Calculated properties

Q: What does detailed balance with unit sticking on RPBE//rev-vdW-DF2 give for MoCl5/Mo(321) (remark: the same calculation in rev-vdW-DF2 missed its lab check on binding energies; some starts fell apart, so it may be short-lived)?
A: The log10 of the desorption rate constant in s⁻¹ (200 °C) is -32.4, the log10 of the desorption rate constant in s⁻¹ (300 °C) is -23.6 and the log10 of the desorption rate constant in s⁻¹ (400 °C) is -17.5.

Task: estimate the detailed balance with unit sticking on r2SCAN+rVV10//rev-vdW-DF2 result for MoBr3/t-MoSi2(112) (Si-terminated) (remark: the same calculation in rev-vdW-DF2 missed its lab check on binding energies).
Answer: log10 of the desorption rate constant in s⁻¹ (200 °C) -34.6, log10 of the desorption rate constant in s⁻¹ (300 °C) -25.4 and log10 of the desorption rate constant in s⁻¹ (400 °C) -18.9

Q: What does detailed balance with unit sticking on RPBE//rev-vdW-DF2 give for BH2N(C(CH3)(NCH3))(CH3) adsorbed on Ru(10-15) (remark: the same calculation in rev-vdW-DF2 missed its lab check on binding energies)?
A: The log10 of the desorption rate constant in s⁻¹ (200 °C) is 3.6, the log10 of the desorption rate constant in s⁻¹ (300 °C) is 6.5 and the log10 of the desorption rate constant in s⁻¹ (400 °C) is 8.5.